Simulation summary

Task: estimate the r2SCAN+rVV10 result for C28H46Ni (P-1, #2).
Answer: electron band mass 20.00 m0

Q: What does r2SCAN+rVV10 give for LiSrBi (Pnma)?
A: The electron band mass is 0.43 m0.

Q: What does r2SCAN give for Ba1 Ca1 O8 Tc2 (P-3m1, #164)?
A: The electron band mass is 6.00 m0.

Q: What does r2SCAN give for Ba2 S6 Ti1 V1 (P-3m1, #164)?
A: The electron band mass is 2.70 m0.

Q: What does r2SCAN give for Na2PuF6 (Immm)?
A: The electron band mass is 15.00 m0.

Task: estimate the r2SCAN+rVV10 result for Ag2 Cl6 Na1 Sb1 (R3, #146).
Answer: electron band mass 1.30 m0

Q: What does r2SCAN+rVV10 give for C6H20Cl2N4O4S (C2/c)?
A: The electron band mass is 2.10 m0.

Task: estimate the r2SCAN+rVV10 result for Bi1 K2 Np1 S4 (P2/m, #10).
Answer: electron band mass 0.56 m0

Task: estimate the r2SCAN result for Ac1 P5 (P21/m, #11).
Answer: electron band mass 0.49 m0

Task: estimate the r2SCAN+rVV10 result for K2TlGaBr4 (P2/m).
Answer: electron band mass 0.48 m0

Task: estimate the r2SCAN result for Na2 O6 Po1 Zr1 (R-3, #148).
Answer: electron band mass 0.55 m0

Q: What does r2SCAN+rVV10 give for C10H18Cl2O2 (P21, #4)?
A: The electron band mass is 3.70 m0.